DFT results

Calculations on CO(ads) on δ-Ni2Si(100), Ni termination, axes chosen so that b < a < c (A = 1.05 nm²) with RPBE//rev-vdW-DF2 (remark: not checked against measurements; at best metastable in rev-vdW-DF2; a forced packing, past saturation) yield an E_ads per adsorbate at 15.3 nm⁻² (average, negative = bound) of 0.02 eV.
With RPBE//rev-vdW-DF2, we obtain for an adlayer of AlCl on W(110) (1.14 nm² cell) (remark: not checked against measurements; lies above a mixture of thinner and denser layers in rev-vdW-DF2) an E_ads per adsorbate at 3.5 nm⁻² (average, negative = bound) of -2.55 eV, an E_ads per adsorbate at 5.3 nm⁻² (average, negative = bound) of -2.57 eV and an E_ads per adsorbate at 11.4 nm⁻² (average, negative = bound) of -2.07 eV.
With r²SCAN+rVV10//rev-vdW-DF2, we obtain for an adlayer of atomic Zn on Ru(0001) (1.02 nm² cell) (remark: not checked against measurements) an E_ads per adsorbate at 1.0 nm⁻² (average, negative = bound) of -2.07 eV and an E_ads per adsorbate at 15.7 nm⁻² (average, negative = bound) of -2.53 eV.
With r²SCAN+rVV10//rev-vdW-DF2, we obtain for Co(0001) slab with an AlCl adsorbate layer (A = 0.85 nm²) (remark: not checked against measurements; lies above a mixture of thinner and denser layers in rev-vdW-DF2) an E_ads per adsorbate at 3.5 nm⁻² (average, negative = bound) of -3.06 eV.
Calculations on an adlayer of NH3 on Si-terminated C54-TiSi2(111) (1.36 nm² cell) with rev-vdW-DF2 (remark: not checked against measurements; the surface itself rearranges; at best metastable in rev-vdW-DF2; a forced packing, past saturation) yield an E_ads per adsorbate at 5.1 nm⁻² (average, negative = bound) of -0.25 eV.
With RPBE//rev-vdW-DF2, we obtain for Mo(110) slab with a CO adsorbate layer (A = 1.12 nm²) an E_ads per adsorbate at 12.5 nm⁻² (average, negative = bound) of -1.12 eV and an E_ads per adsorbate at 14.3 nm⁻² (average, negative = bound) of -1.00 eV.
Calculations on surface-bound N(CH3)3 on the mixed Al/Sc-terminated (111) plane of Al3Sc (A = 1.16 nm²) with RPBE//rev-vdW-DF2 (remark: not checked against measurements) yield an E_ads per adsorbate at 0.9 nm⁻² (average, negative = bound) of -0.22 eV, an E_ads per adsorbate at 1.7 nm⁻² (average, negative = bound) of -0.09 eV, an E_ads per adsorbate at 2.6 nm⁻² (average, negative = bound) of 0.03 eV and an E_ads per adsorbate at 3.4 nm⁻² (average, negative = bound) of 0.15 eV.
Calculations on Si-terminated hexagonal MoSi2(10-11) with an adsorbed layer of CH3 (A = 1.07 nm²) with rev-vdW-DF2 (remark: not checked against measurements; the surface itself rearranges) yield an E_ads per adsorbate at 8.4 nm⁻² (average, negative = bound) of -2.22 eV, an E_ads per adsorbate at 9.4 nm⁻² (average, negative = bound) of -2.13 eV and an E_ads per adsorbate at 11.2 nm⁻² (average, negative = bound) of -1.92 eV.
With RPBE//rev-vdW-DF2, we obtain for an adlayer of tmeda on Co/Si-terminated CoSi2(110) (1.21 nm² cell, tmeda: tetramethylethylenediamine) (remark: not checked against measurements) an E_ads per adsorbate at 0.8 nm⁻² (average, negative = bound) of 0.12 eV, an E_ads per adsorbate at 1.6 nm⁻² (average, negative = bound) of 0.50 eV and an E_ads per adsorbate at 2.5 nm⁻² (average, negative = bound) of 0.43 eV.
With rev-vdW-DF2, we obtain for the C6H6 adlayer on the Al-terminated Al3Ti(110) surface (A = 1.4 nm²) (remark: not checked against measurements; the surface itself rearranges; at best metastable in rev-vdW-DF2; a forced packing, past saturation) an E_ads per adsorbate at 4.3 nm⁻² (average, negative = bound) of 1.21 eV.
With RPBE//rev-vdW-DF2, we obtain for Rh(211) slab with a CH3 adsorbate layer (A = 1.07 nm²) an E_ads per adsorbate at 10.3 nm⁻² (average, negative = bound) of -1.13 eV.
With RPBE//rev-vdW-DF2, we obtain for an adlayer of dmbd on Ru/Si-terminated CsCl-type RuSi(110) (1.7 nm² cell, dmbd: 2,3-dimethylbutadiene) (remark: not checked against measurements; a forced packing, past saturation) an E_ads per adsorbate at 2.9 nm⁻² (average, negative = bound) of 1.02 eV and an E_ads per adsorbate at 4.1 nm⁻² (average, negative = bound) of 1.80 eV.
With optB88-vdW//rev-vdW-DF2, we obtain for an adlayer of chd on Ir(111) (1.61 nm² cell, chd: 1,3-cyclohexadiene) (remark: not checked against measurements) an E_ads per adsorbate at 0.6 nm⁻² (average, negative = bound) of -2.44 eV, an E_ads per adsorbate at 1.2 nm⁻² (average, negative = bound) of -2.37 eV, an E_ads per adsorbate at 1.9 nm⁻² (average, negative = bound) of -2.31 eV and an E_ads per adsorbate at 2.5 nm⁻² (average, negative = bound) of -2.27 eV.
With optB88-vdW//rev-vdW-DF2, we obtain for the NH3 overlayer on ZrSi2(021) (Si termination, c < a < b) (A = 0.92 nm²) (remark: not checked against measurements) an E_ads per adsorbate at 1.1 nm⁻² (average, negative = bound) of -0.96 eV, an E_ads per adsorbate at 2.2 nm⁻² (average, negative = bound) of -0.87 eV, an E_ads per adsorbate at 3.3 nm⁻² (average, negative = bound) of -0.78 eV, an E_ads per adsorbate at 4.4 nm⁻² (average, negative = bound) of -0.71 eV, an E_ads per adsorbate at 5.5 nm⁻² (average, negative = bound) of -0.61 eV and an E_ads per adsorbate at 6.6 nm⁻² (average, negative = bound) of -0.54 eV.